DFT results

## Ti<sub>2</sub>LaCaO<sub>6</sub> (Fm-3m), 3 GPa
SevenNet-0 (machine-learned potential) results
mean atomic volume: 12 Å^3/atom

## SiGe (Pmma)
PET-MAD-S 1.6 (machine-learned potential) results
formation energy per atom: 0.0 eV per atom

## WNbSi4 (I41/amd)
MACE-MPA-0 (machine-learned potential) results
elastic stiffness c44: 163.0 GPa
ν<sub>H</sub>: 0.230
longitudinal acoustic velocity (polycrystalline average): 7.776 km s⁻¹
polycrystalline shear wave velocity: 4.606 km s⁻¹
Debye temperature derived from elastic moduli: 631.8 K

## hcp Pd (P63/mmc)
PBEsol results
incompressibility: 202 GPa
experimental value: Pd (fcc, Fm-3m): bulk modulus 184 GPa

## Ti<sub>4</sub>CN<sub>3</sub> (Cmmm), biaxial ε<sub>∥</sub> = +0.8%, (010) plane
PET-OMat-S (machine-learned potential) results
strain energy per atom: 2.190 meV atom⁻¹
average of the two in-plane principal stresses (tension taken as positive): 4.385 GPa

## Ag<sub>5</sub>Ti<sub>3</sub> (P4/mmm)
r2SCAN+rVV10 results
remark: doubtful: it includes the strain energy of another functional's geometry
formation energy per atom: 0.1 eV per atom

## Cu<sub>3</sub>YBa<sub>2</sub>O<sub>8</sub> (P4/mmm)
PBEsol results
mean atomic volume: 12 Å^3/atom

## ZrSi2C2Sn (Imm2)
optB88-vdW results
remark: doubtful: it includes the strain energy of another functional's geometry
formation energy per atom: 0.1 eV per atom

## NbMo<sub>3</sub>S<sub>8</sub> (P-6m2)
r2SCAN+D3(BJ) results
formation energy per atom: -1.1 eV per atom

## GaInAl2TeSe3, 2D form, under an in-plane biaxial strain of -1%
PBE results
calculated band gap: 1.8 eV

## Mg3GeO4 (Cm)
vdW-DF-cx results
remark: doubtful
hole effective mass (harmonic mean over directions): 1.927 m₀

## BaTiO3 (I4/m), -1% biaxial strain in the (001) plane
r2SCAN results
hole effective mass (harmonic mean over directions): 2.151 m₀
strain energy per atom: 1.327 meV atom⁻¹
average of the two in-plane principal stresses (tension taken as positive): -1.188 GPa

## NbTa<sub>2</sub>N<sub>3</sub> (Ima2)
MACE-MPA-0 (machine-learned potential) results
mean atomic volume: 11 Å^3/atom

## GeSiN<sub>2</sub>O (P2<sub>1</sub>), ε<sub>biax</sub> = +1.5% in the (010) plane, all other strains zero
PBEsol results
minimum optical phonon frequency ω<sub>min</sub> at the Γ point (imaginary modes negative): 156.1 cm-1
one-third of the trace of the high-frequency dielectric tensor: 3.705
directionally averaged long-wavelength refractive index: 1.925

## MoHfCN (R3m)
PBEsol results
density of states N(E) averaged over approximately E<sub>F</sub> ± 0.2 eV: 0.369 states/eV per atom
average electron speed at the Fermi level: 5.393 10⁵ m/s

## Hf3Al3C5 (P63/mmc)
PBE results
remark: doubtful: it includes the strain energy of another functional's geometry
formation energy per atom: -0.6 eV per atom

## Cu<sub>2</sub>SrBaO<sub>4</sub> (Amm2)
PBE results
lattice parameter a: 4.060 Å
b-axis lattice constant: 3.840 Å
cell parameter along the c axis: 16.47 Å
volumetric mass density: 5.383 g/cm^3
mean nearest-neighbour (NN) spacing: 2.078 Å
minimum distance from Cu to its nearest neighbors: 1.882 Å

## Al<sub>5</sub>PAs<sub>2</sub>Sb<sub>2</sub> (R3m), in the unit cell of Ga<sub>5</sub>PAs<sub>2</sub>Sb<sub>2</sub>
PBEsol results
calculated band gap: 0.4 eV

## Pd2GeSi (P21)
PBEsol results
lattice parameter a: 4.963 Å
b-axis lattice constant: 4.719 Å
cell parameter along the c axis: 5.113 Å
volumetric mass density: 8.750 g/cm^3
mean nearest-neighbour (NN) spacing: 2.483 Å
β (conventional cell): 96.37 deg

## cotunnite HfO<sub>2</sub>, biaxial ε<sub>∥</sub> = +1%, (010) plane
MACE-MPA-0+D3(BJ) (machine-learned potential) results
strain energy per atom: 2.988 meV atom⁻¹
average of the two in-plane principal stresses (tension taken as positive): 4.744 GPa

## TiHfPb<sub>2</sub>O<sub>6</sub> (P2<sub>1</sub>/c)
PBE results
remark: doubtful: it includes the strain energy of another functional's geometry
formation energy per atom: -2.4 eV per atom

## Ti<sub>5</sub>C<sub>2</sub>N<sub>3</sub> (I4/mmm), biaxial ε<sub>∥</sub> = -0.5%, (110) plane
optB86b-vdW results
density of states N(E) averaged over approximately E<sub>F</sub> ± 0.2 eV: 0.336 states/eV per atom

## As (Pm-3m)
PBE+D3(BJ) results
remark: doubtful
density of states N(E) averaged over approximately E<sub>F</sub> ± 0.2 eV: 0.403 states/eV per atom

## In<sub>2</sub>ClI (Amm2)
HSE06 results
calculated band gap: 1.5 eV